LAK on r²SCAN geometries predicts that an O atom (bonded to 3 In at 2.09 to 2.10 Å) in amorphous In-Ga-Zn-O (In:Ga:Zn = 5:1:6) (pristine structure from quench run 3) (remark: such values missed their lab check; a learned potential made the glass) has a ¹⁷O quadrupolar coupling constant C_Q of 4.15 MHz.